First-principles data

According to r²SCAN, Al [No. 225] has a density of electronic states g(E) within roughly 0.2 eV on either side of the Fermi level of 0.349 states/eV per atom, an average Fermi velocity of 15.43 10⁵ m/s, a G_VRH of 44.89 GPa, a Young's modulus (Voigt–Reuss–Hill average) of 115.8 GPa, a C11 of 143.8 GPa and a C12 of 65.94 GPa. In the lab, Al (Fm-3m) shows a shear modulus of 25 GPa (fcc, 298 K), a Young's modulus of 68.9 GPa (wire), a C11 of 108.2 GPa (fcc, single crystal, 298 K) and a C12 of 61.3 GPa (fcc).

At the PET-OMat-S (machine-learned potential) level, B1 CHf shows an E_f of -1.01 eV per atom. Experimentally, CHf (Fm-3m) has a formation enthalpy of -209.6 kJ/mol.

According to HSE, Cd4Mg2S3Se3 [No. 156] has a calculated band gap of 2.19 eV.

At the r²SCAN level, SiGe5N8 [Pm] (-1.5% biaxial strain in the (001) plane) shows a CBM effective mass of 0.30 m_0.

At the DFT-LDA level, K3MoF6 [Fm-3m] shows a maximum site-projected spin moment of 2.357 Bohr magnetons.

At the GGA-PBEsol level, C2HfTi [No. 166] shows an E_f of -0.90 eV per atom.

At the r2SCAN+rVV10 level, MgO2Zn [No. 31] (-1.6% uniaxial strain parallel to [001]) shows a strain energy of 0.975 meV per atom and a longitudinal stress in uniaxial tension (+) or compression (−) of -1.609 GPa.

According to GGA-PBE, Au2GaS4Sc [No. 164] has a reciprocal of the direction-averaged inverse hole effective mass of 0.667 m_0, a G_VRH of 20.76 GPa, a Young's modulus (Voigt–Reuss–Hill average) of 56.33 GPa, a C11 of 76.90 GPa and a C12 of 32.64 GPa.

According to r²SCAN, Hf2WMoN4 [C2/m] (+1.2% uniaxial strain along [010]) has a longest center-to-vertex distance in the N coordination polyhedron of 2.261 angstrom and a mean strain normal to the load axis of -0.291 %.

At the HSE06@PBE level, Ga3AlN4 [P3m1] (-1.2% biaxial strain in the (10-10) plane) shows a calculated band gap of 3.77 eV. Experiment gives Al0.25Ga0.75N (alloy, amorphous) an optical gap of 4.1 eV (film, from transmission cutoff near 300 nm, UV-visible transmission).

According to GGA-PBEsol, β-AlCuO2 has a unit-cell parameter a of 5.210 angstrom, a lattice parameter b of 6.326 angstrom, a cell length c of 5.296 angstrom, a mass density of 4.662 g/cc, a nearest-neighbor distance averaged over all atoms of 1.821 angstrom and a distance from aluminum to the closest atom in its first coordination shell of 1.770 angstrom. When AlCuO2 (delafossite, R-3m) is measured, the density is 5.06 g/cm³.

At the r²SCAN level, phoenicochroite (CrO5Pb2) ([100] axis strained by +1.6%, remaining dimensions unchanged) shows a strain energy of 1.106 meV per atom and a longitudinal stress in uniaxial tension (+) or compression (−) of 1.333 GPa.

At the GGA-PBEsol level, C5Nb4Ta [No. 38] shows a density of electronic states g(E) within roughly 0.2 eV on either side of the Fermi level of 0.820 states/eV per atom.

At the Stillinger-Weber (force field) level, CdTe3Zn2 [No. 36] shows a min. optical phonon freq. at Γ (imag. as negative) of 56.99 cm^-1.

At the revPBE level, HfO8TiW2 [No. 35] ((001) biaxial strain, ε = +1.5%) shows a density of electronic states g(E) within roughly 0.4 eV on either side of the Fermi level of 0.421 states/eV per atom, a strain energy of 4.973 meV per atom and a mean in-plane stress σ∥ (positive = tensile) of 4.914 GPa.

According to DFT-LDA, Br3Fe [No. 148] ((0001) biaxial strain, ε = +2.4%) has a total magnetic moment per atom of 0.00 Bohr magnetons per atom.